DFT results

orthorhombic distrontium germanide [No. 62] was studied in the Wannier-Mott model (on r2SCAN's masses and permittivity) (remark: by the Wannier-Mott model), where its calculated binding energy of the exciton that the optical gap counts equals 0.01 eV.
Within r2SCAN, CoMn2Ge [No. 119] is found to have a volume of 12 Å³/atom.